Computed values

Calculations on rock salt scandium mononitride with DFT (LDA) yield a VRH shear modulus G of 178.9 GPa, a VRH Young's modulus of 426.6 GPa, a C11 of 473.0 GPa, a C12 of 109.9 GPa, a C44 of 177.2 GPa and a Poisson's ratio (Voigt–Reuss–Hill average) of 0.192.

With PET-OMAD-S (machine-learned potential), we obtain for GaAlN2 in F-43m a formation energy from the elements of -1.04 eV atom⁻¹.

With PET-OMat-S (machine-learned potential), we obtain for KLaTi₂O₆ in #123 ([100] axis strained uniaxially by -1.5%) an average volume per atom of 12.1 Å³/atom.

With DFT (LDA), we obtain for ScNbSe₄ in #187 (+2.4% equibiaxial strain in (0001), other strain components zero) an average DOS within approximately ±0.2 eV of the Fermi level of 1.155 states/eV per atom.

Calculations on AgNi₂Al in #216 (pressurized to 12 GPa) with DFT-PBEsol yield a lattice constant a of 5.760 angstrom, a ρ_calc of 8.767 g/cm³, a mean nearest-neighbour distance of 2.494 angstrom, a smallest first-neighbour distance of nickel of 2.494 angstrom, a maximum first-shell Ni–neighbour separation r_max of 2.494 angstrom and a relative volume variation of -5.956 %.

With DFT-PBE, we obtain for BaPbSn₂O₆ in #123 ([110] axis strained uniaxially by -1%) an average volume per atom of 14.3 Å³/atom.

With TPSS, we obtain for GaAl2PAs2 in Imm2 (remark: doubtful: it includes the strain energy of another functional's geometry) a formation energy from the elements of -0.47 eV atom⁻¹.

With DFT-PBEsol, we obtain for Nb₂VN₃ in #71 an average DOS within approximately ±0.2 eV of the Fermi level of 0.603 states/eV per atom, a near-EF spin polarization of 16.60 % and a max. atomic spin moment ms of 0.870 Bohr magnetons.